Relaxed structures from a DFT study of atomic Ir adsorbed on Si-terminated IrSi(011) (axes b < a < c) precovered with 10.2 P per nm²

They can include metastable forms and reference structures, such as a clean host or a free molecule. Learned potentials proposed many of the starting structures, and made any amorphous part.

A slab (Ir49P16Si48), relaxed in rev-vdW-DF2 with the first 48 atoms held:
113
Lattice="13.176 0 0 -5.5698 11.9409 0 0 0 22.5" pbc="T T F"
Si 6.923 2.416 6
Si -0.296 2.818 6
Si 2.237 5.401 6
Si 8.194 5.803 6
Si -2.449 8.386 6
Si 3.507 8.788 6
Si 6.04 11.371 6
Si -1.179 11.774 6
Ir 0.398 0.6 6.788
Ir 4.62 2.107 6.788
Ir 8.888 3.585 6.788
Ir -0.066 5.092 6.788
Ir 4.201 6.571 6.788
Ir 8.423 8.078 6.788
Ir -0.485 9.556 6.788
Ir 3.737 11.063 6.788
Ir 6.696 0.194 7.05
Ir 10.963 1.672 7.05
Ir 2.009 3.179 7.05
Ir 6.277 4.657 7.05
Ir -2.677 6.164 7.05
Ir 1.59 7.643 7.05
Ir 5.812 9.15 7.05
Ir -3.096 10.628 7.05
Si 2.703 0.961 7.837
Si 8.66 1.364 7.837
Si 11.193 3.947 7.837
Si 3.973 4.349 7.837
Si 6.506 6.932 7.837
Si -0.713 7.334 7.837
Si 1.82 9.917 7.837
Si 7.777 10.319 7.837
Si 12.434 0.724 8.916
Si 5.215 1.126 8.916
Si 7.747 3.709 8.916
Si 0.528 4.111 8.916
Si 3.061 6.694 8.916
Si 9.018 7.096 8.916
Si -1.625 9.68 8.916
Si 4.331 10.082 8.916
Ir 10.131 0.415 9.704
Ir 1.222 1.894 9.704
Ir 5.444 3.401 9.704
Ir 9.712 4.879 9.704
Ir 0.758 6.386 9.704
Ir 5.025 7.864 9.704
Ir -3.929 9.371 9.704
Ir 0.339 10.849 9.704
Ir 3.332 0.018 10.021
Ir 7.531 1.539 10.04
Ir -1.372 2.979 9.958
Ir 2.841 4.494 10.001
Ir 7.122 5.982 10.014
Ir -1.836 7.475 10.025
Ir 2.459 8.989 9.985
Ir 6.646 10.473 10.037
Si 3.479 2.314 10.746
Si 9.566 2.651 10.73
Si 7.282 8.279 10.726
Si 0.17 8.634 10.692
Si 2.595 11.289 10.68
Si -4.522 11.635 10.725
Si -1.164 5.233 10.817
Si 4.813 5.626 10.773
Si 6.004 2.428 11.846
Si 8.663 4.995 11.83
Si 3.98 8.024 11.817
Si -3.348 8.448 11.819
Si -0.732 10.986 11.848
Si 5.148 11.458 11.828
Si 0.139 2.117 11.851
Si 1.355 5.409 11.873
Ir 1.673 7.699 12.513
Ir 11.063 1.827 12.722
Ir 6.352 4.707 12.685
Ir -2.604 6.259 12.74
Ir 3.229 10.185 12.686
Ir -3.075 10.72 12.691
Ir 6.724 0.217 12.847
Ir 4.054 1.213 12.83
Ir 8.306 2.674 12.797
Ir 2.054 3.261 12.817
Ir 7.909 7.175 12.768
Ir -1.065 8.714 12.772
Ir 7.369 11.603 12.786
Ir 3.692 5.744 13.017
Ir 5.839 9.165 12.989
Ir -0.55 4.347 13.071
Si 5.661 6.893 13.469
Si 9.074 0.553 13.633
Si 1.739 0.946 13.671
Si 4.409 3.503 13.714
Si 10.278 3.989 13.697
Si -0.29 6.651 13.726
Si 8.212 9.478 13.691
Si 0.997 9.819 13.678
P 11.963 0.746 14.582
P 7.299 3.73 14.608
P 9.272 6.706 14.629
P 2.471 6.99 14.628
P -2.122 9.749 14.602
P 5.392 0.712 14.688
P 4.399 9.855 14.69
P 0.831 3.575 14.822
P 4.527 11.898 15.643
P 0.633 1.467 15.655
P 5.504 2.819 15.677
P 9.141 4.672 15.654
P -3.891 8.774 15.66
P 0.562 7.109 15.855
Ir 0.967 9.391 15.922
P 3.194 8.568 16.056
P -0.851 10.91 16.089

A slab (Ir49P16Si48), relaxed in rev-vdW-DF2 with the first 48 atoms held:
113
Lattice="13.176 0 0 -5.5698 11.9409 0 0 0 22.5" pbc="T T F"
Si 6.923 2.416 6
Si -0.296 2.818 6
Si 2.237 5.401 6
Si 8.194 5.803 6
Si -2.449 8.386 6
Si 3.507 8.788 6
Si 6.04 11.371 6
Si -1.179 11.774 6
Ir 0.398 0.6 6.788
Ir 4.62 2.107 6.788
Ir 8.888 3.585 6.788
Ir -0.066 5.092 6.788
Ir 4.201 6.571 6.788
Ir 8.423 8.078 6.788
Ir -0.485 9.556 6.788
Ir 3.737 11.063 6.788
Ir 6.696 0.194 7.05
Ir 10.963 1.672 7.05
Ir 2.009 3.179 7.05
Ir 6.277 4.657 7.05
Ir -2.677 6.164 7.05
Ir 1.59 7.643 7.05
Ir 5.812 9.15 7.05
Ir -3.096 10.628 7.05
Si 2.703 0.961 7.837
Si 8.66 1.364 7.837
Si 11.193 3.947 7.837
Si 3.973 4.349 7.837
Si 6.506 6.932 7.837
Si -0.713 7.334 7.837
Si 1.82 9.917 7.837
Si 7.777 10.319 7.837
Si 12.434 0.724 8.916
Si 5.215 1.126 8.916
Si 7.747 3.709 8.916
Si 0.528 4.111 8.916
Si 3.061 6.694 8.916
Si 9.018 7.096 8.916
Si -1.625 9.68 8.916
Si 4.331 10.082 8.916
Ir 10.131 0.415 9.704
Ir 1.222 1.894 9.704
Ir 5.444 3.401 9.704
Ir 9.712 4.879 9.704
Ir 0.758 6.386 9.704
Ir 5.025 7.864 9.704
Ir -3.929 9.371 9.704
Ir 0.339 10.849 9.704
Ir 3.324 0.001 9.905
Ir 7.525 1.522 10.027
Ir -1.35 2.998 10.02
Ir 2.846 4.5 10.027
Ir 7.11 5.96 9.965
Ir -1.842 7.494 10.022
Ir 2.451 8.971 10.022
Ir 6.646 10.457 10.015
Si 3.499 2.283 10.716
Si 9.546 2.667 10.704
Si -1.203 5.298 10.712
Si 4.861 5.632 10.733
Si 0.171 8.631 10.714
Si 2.592 11.272 10.73
Si -4.527 11.622 10.706
Si 7.305 8.222 10.802
Si 5.977 2.478 11.823
Si 8.587 5.051 11.832
Si 1.344 5.41 11.831
Si 3.965 7.985 11.84
Si -0.737 10.98 11.835
Si 5.141 11.401 11.823
Si 0.18 2.007 11.86
Si -3.382 8.387 11.866
Ir -3.078 10.701 12.42
Ir 10.991 1.727 12.674
Ir 8.237 2.637 12.734
Ir 6.347 4.783 12.736
Ir 1.636 7.706 12.687
Ir 5.871 9.242 12.75
Ir 6.718 0.233 12.836
Ir 4.081 1.291 12.796
Ir -0.65 4.167 12.774
Ir 3.622 5.674 12.826
Ir -2.681 6.172 12.755
Ir -1.12 8.606 12.761
Ir 3.163 10.137 12.773
Ir 7.457 11.673 12.84
Ir 2.035 3.237 12.87
Ir 7.915 7.301 13.039
Si 9.062 0.5 13.639
Si 10.215 3.892 13.629
Si -0.293 6.457 13.604
Si 4.386 3.546 13.703
Si 5.568 6.982 13.715
Si 8.31 9.586 13.713
Si 0.857 9.882 13.681
Si 1.709 0.965 13.899
P 11.905 0.783 14.606
P 7.314 3.716 14.567
P 2.567 6.753 14.605
P 4.537 9.705 14.616
P 5.438 0.89 14.664
P 0.662 3.759 14.655
P 9.32 6.506 14.777
P -1.745 9.197 14.907
Ir -2.086 11.519 14.885
P 9.151 4.399 15.632
P 0.722 5.87 15.636
P 4.522 11.785 15.638
P 5.52 2.934 15.676
P 4.409 7.686 15.661
P -3.675 9.936 15.703
P 0.437 1.791 15.754
P -0.098 10.22 15.86

A slab (Ir49P16Si48), relaxed in rev-vdW-DF2 with the first 48 atoms held:
113
Lattice="13.176 0 0 -5.5698 11.9409 0 0 0 22.5" pbc="T T F"
Si 6.923 2.416 6
Si -0.296 2.818 6
Si 2.237 5.401 6
Si 8.194 5.803 6
Si -2.449 8.386 6
Si 3.507 8.788 6
Si 6.04 11.371 6
Si -1.179 11.774 6
Ir 0.398 0.6 6.788
Ir 4.62 2.107 6.788
Ir 8.888 3.585 6.788
Ir -0.066 5.092 6.788
Ir 4.201 6.571 6.788
Ir 8.423 8.078 6.788
Ir -0.485 9.556 6.788
Ir 3.737 11.063 6.788
Ir 6.696 0.194 7.05
Ir 10.963 1.672 7.05
Ir 2.009 3.179 7.05
Ir 6.277 4.657 7.05
Ir -2.677 6.164 7.05
Ir 1.59 7.643 7.05
Ir 5.812 9.15 7.05
Ir -3.096 10.628 7.05
Si 2.703 0.961 7.837
Si 8.66 1.364 7.837
Si 11.193 3.947 7.837
Si 3.973 4.349 7.837
Si 6.506 6.932 7.837
Si -0.713 7.334 7.837
Si 1.82 9.917 7.837
Si 7.777 10.319 7.837
Si 12.434 0.724 8.916
Si 5.215 1.126 8.916
Si 7.747 3.709 8.916
Si 0.528 4.111 8.916
Si 3.061 6.694 8.916
Si 9.018 7.096 8.916
Si -1.625 9.68 8.916
Si 4.331 10.082 8.916
Ir 10.131 0.415 9.704
Ir 1.222 1.894 9.704
Ir 5.444 3.401 9.704
Ir 9.712 4.879 9.704
Ir 0.758 6.386 9.704
Ir 5.025 7.864 9.704
Ir -3.929 9.371 9.704
Ir 0.339 10.849 9.704
Ir 7.512 1.492 9.914
Ir -1.376 2.995 9.942
Ir 3.326 0.018 10.001
Ir 2.862 4.536 10.02
Ir 7.144 5.991 10.034
Ir -1.84 7.485 10.048
Ir 2.446 8.964 10.027
Ir 6.658 10.473 10.038
Si 3.51 2.328 10.684
Si -1.212 5.275 10.733
Si 0.181 8.605 10.737
Si 2.612 11.255 10.725
Si -4.52 11.615 10.717
Si 9.443 2.687 10.756
Si 4.898 5.631 10.752
Si 7.306 8.273 10.761
Si 0.114 2.022 11.808
Si 6.094 2.534 11.824
Si 1.339 5.501 11.832
Si -0.761 10.935 11.809
Si 5.151 11.361 11.822
Si 8.685 5.056 11.912
Si 3.96 8.016 11.852
Si -3.35 8.368 11.86
Ir 10.93 1.739 12.399
Ir 6.749 0.325 12.622
Ir 2.062 3.267 12.65
Ir -3.056 10.682 12.64
Ir 4.039 1.154 12.706
Ir -0.602 4.199 12.785
Ir 6.326 4.761 12.78
Ir 3.616 5.688 12.794
Ir 1.663 7.755 12.77
Ir -1.069 8.645 12.827
Ir 5.865 9.241 12.794
Ir 7.408 11.695 12.811
Ir 7.893 7.193 12.864
Ir 3.184 10.214 12.906
Ir 8.371 2.872 13.039
Ir -2.615 6.207 13.023
Si 8.987 0.558 13.462
Si 1.797 0.99 13.595
Si 4.353 3.484 13.598
Si -0.245 6.479 13.72
Si 5.558 6.956 13.693
Si 8.198 9.526 13.679
Si 0.867 9.96 13.667
Si 10.421 3.86 13.759
P 5.415 0.747 14.534
P 0.813 3.683 14.592
P 2.644 6.742 14.633
P -2.105 9.802 14.575
P 4.594 9.718 14.706
P 12.164 0.749 14.789
P 9.191 6.85 14.807
P 7.104 3.735 14.857
Ir 9.987 1.829 15.107
P 5.261 2.725 15.615
P -0.257 10.717 15.597
P 0.895 1.677 15.65
P 0.879 5.731 15.661
P 4.494 7.626 15.677
P -3.875 9.011 15.667
P 5.183 11.655 16.114
P 8.512 2.829 16.402

A slab (Ir49P16Si48), relaxed in rev-vdW-DF2 with the first 48 atoms held:
113
Lattice="13.176 0 0 -5.5698 11.9409 0 0 0 22.5" pbc="T T F"
Si 6.923 2.416 6
Si -0.296 2.818 6
Si 2.237 5.401 6
Si 8.194 5.803 6
Si -2.449 8.386 6
Si 3.507 8.788 6
Si 6.04 11.371 6
Si -1.179 11.774 6
Ir 0.398 0.6 6.788
Ir 4.62 2.107 6.788
Ir 8.888 3.585 6.788
Ir -0.066 5.092 6.788
Ir 4.201 6.571 6.788
Ir 8.423 8.078 6.788
Ir -0.485 9.556 6.788
Ir 3.737 11.063 6.788
Ir 6.696 0.194 7.05
Ir 10.963 1.672 7.05
Ir 2.009 3.179 7.05
Ir 6.277 4.657 7.05
Ir -2.677 6.164 7.05
Ir 1.59 7.643 7.05
Ir 5.812 9.15 7.05
Ir -3.096 10.628 7.05
Si 2.703 0.961 7.837
Si 8.66 1.364 7.837
Si 11.193 3.947 7.837
Si 3.973 4.349 7.837
Si 6.506 6.932 7.837
Si -0.713 7.334 7.837
Si 1.82 9.917 7.837
Si 7.777 10.319 7.837
Si 12.434 0.724 8.916
Si 5.215 1.126 8.916
Si 7.747 3.709 8.916
Si 0.528 4.111 8.916
Si 3.061 6.694 8.916
Si 9.018 7.096 8.916
Si -1.625 9.68 8.916
Si 4.331 10.082 8.916
Ir 10.131 0.415 9.704
Ir 1.222 1.894 9.704
Ir 5.444 3.401 9.704
Ir 9.712 4.879 9.704
Ir 0.758 6.386 9.704
Ir 5.025 7.864 9.704
Ir -3.929 9.371 9.704
Ir 0.339 10.849 9.704
Ir -1.355 2.992 9.949
Ir 3.332 0.011 10.014
Ir 7.529 1.526 10.015
Ir 2.84 4.5 10.035
Ir 7.138 5.977 10.033
Ir -1.845 7.49 10.033
Ir 2.44 8.965 10.005
Ir 6.649 10.47 10.01
Si 3.471 2.309 10.748
Si 9.538 2.665 10.733
Si -1.192 5.285 10.698
Si 4.866 5.625 10.727
Si 7.3 8.271 10.714
Si 0.169 8.623 10.712
Si 2.6 11.263 10.718
Si -4.51 11.614 10.708
Si 6.021 2.454 11.839
Si 1.306 5.402 11.816
Si 3.914 7.951 11.815
Si -3.366 8.387 11.836
Si -0.747 10.973 11.83
Si 5.112 11.35 11.816
Si 0.148 1.985 11.852
Si 8.664 4.966 11.875
Ir 10.944 1.683 12.47
Ir 6.744 0.274 12.741
Ir -0.609 4.22 12.724
Ir 6.315 4.7 12.733
Ir 1.626 7.688 12.671
Ir 5.814 9.162 12.718
Ir -3.06 10.684 12.697
Ir 7.369 11.574 12.739
Ir 4.043 1.175 12.793
Ir 3.581 5.625 12.789
Ir 7.836 7.14 12.79
Ir -1.087 8.638 12.789
Ir 3.15 10.142 12.795
Ir 8.342 2.688 12.881
Ir 2.038 3.2 12.896
Ir -2.649 6.198 12.862
Si 5.53 6.902 13.65
Si 8.185 9.439 13.621
Si 0.851 9.927 13.643
Si 9.151 0.497 13.661
Si 1.718 0.905 13.742
Si 4.381 3.46 13.683
Si -0.315 6.498 13.673
Si 10.239 3.914 13.904
P 5.427 0.712 14.619
P 7.243 3.741 14.643
P 2.587 6.759 14.575
P 4.511 9.605 14.609
P -2.11 9.713 14.595
P 0.72 3.912 14.678
P 9.165 6.71 14.656
P 12.198 0.276 14.84
Ir -1.087 2.552 14.806
P 4.44 7.59 15.631
P -3.944 8.82 15.639
P -0.234 10.609 15.633
P 5.437 2.776 15.669
P 0.798 5.98 15.679
P 4.634 11.632 15.662
P 8.977 4.737 15.77
P 0.712 1.1 15.922

A slab (Ir48P16Si48), relaxed in rev-vdW-DF2 with the first 48 atoms held:
112
Lattice="13.176 0 0 -5.5698 11.9409 0 0 0 22.5" pbc="T T F"
Si 6.923 2.416 6
Si -0.296 2.818 6
Si 2.237 5.401 6
Si 8.194 5.803 6
Si -2.449 8.386 6
Si 3.507 8.788 6
Si 6.04 11.371 6
Si -1.179 11.774 6
Ir 0.398 0.6 6.788
Ir 4.62 2.107 6.788
Ir 8.888 3.585 6.788
Ir -0.066 5.092 6.788
Ir 4.201 6.571 6.788
Ir 8.423 8.078 6.788
Ir -0.485 9.556 6.788
Ir 3.737 11.063 6.788
Ir 6.696 0.194 7.05
Ir 10.963 1.672 7.05
Ir 2.009 3.179 7.05
Ir 6.277 4.657 7.05
Ir -2.677 6.164 7.05
Ir 1.59 7.643 7.05
Ir 5.812 9.15 7.05
Ir -3.096 10.628 7.05
Si 2.703 0.961 7.837
Si 8.66 1.364 7.837
Si 11.193 3.947 7.837
Si 3.973 4.349 7.837
Si 6.506 6.932 7.837
Si -0.713 7.334 7.837
Si 1.82 9.917 7.837
Si 7.777 10.319 7.837
Si 12.434 0.724 8.916
Si 5.215 1.126 8.916
Si 7.747 3.709 8.916
Si 0.528 4.111 8.916
Si 3.061 6.694 8.916
Si 9.018 7.096 8.916
Si -1.625 9.68 8.916
Si 4.331 10.082 8.916
Ir 10.131 0.415 9.704
Ir 1.222 1.894 9.704
Ir 5.444 3.401 9.704
Ir 9.712 4.879 9.704
Ir 0.758 6.386 9.704
Ir 5.025 7.864 9.704
Ir -3.929 9.371 9.704
Ir 0.339 10.849 9.704
Ir 7.539 1.536 10.022
Ir -1.353 3.007 10.019
Ir 2.851 4.517 10.018
Ir 7.116 5.971 9.979
Ir -1.841 7.513 10.022
Ir 2.447 8.975 10.035
Ir 6.657 10.471 10.032
Ir 3.333 0.015 10.073
Si 3.493 2.326 10.739
Si 9.551 2.672 10.708
Si -1.2 5.316 10.722
Si 4.864 5.638 10.744
Si 0.166 8.627 10.74
Si 2.608 11.277 10.717
Si -4.494 11.592 10.727
Si 7.325 8.236 10.791
Si 0.153 2.052 11.824
Si 6.011 2.515 11.833
Si 8.616 5.071 11.839
Si 1.355 5.481 11.83
Si 3.961 7.99 11.838
Si 5.133 11.44 11.822
Si -3.345 8.506 11.898
Si -0.744 11.005 11.853
Ir 6.739 0.297 12.724
Ir 11.013 1.776 12.697
Ir 2.06 3.305 12.746
Ir -2.646 6.245 12.733
Ir 1.666 7.731 12.728
Ir 5.856 9.248 12.725
Ir 4.063 1.258 12.839
Ir 8.28 2.684 12.757
Ir -0.631 4.208 12.792
Ir 6.369 4.794 12.751
Ir -1.045 8.685 12.828
Ir 3.178 10.177 12.79
Ir 7.413 11.679 12.751
Ir 3.66 5.7 12.851
Ir -3.038 10.785 12.885
Ir 7.914 7.292 13.012
Si 9.089 0.54 13.639
Si 10.248 3.954 13.639
Si -0.276 6.489 13.633
Si 1.742 1.062 13.677
Si 4.425 3.539 13.686
Si 5.581 6.992 13.724
Si 8.134 9.543 13.677
Si 0.918 9.964 13.655
P 5.48 0.787 14.619
P 11.976 0.797 14.595
P 7.338 3.738 14.599
P 0.744 3.77 14.627
P 2.6 6.766 14.638
P 4.555 9.719 14.621
P 9.366 6.583 14.772
P -1.799 9.662 14.798
P -3.755 10.494 15.289
P 5.551 2.838 15.65
P 9.197 4.477 15.634
P 0.765 5.85 15.648
P 4.594 11.809 15.63
P 0.649 1.706 15.65
P 4.452 7.708 15.68
P -0.042 10.706 15.684
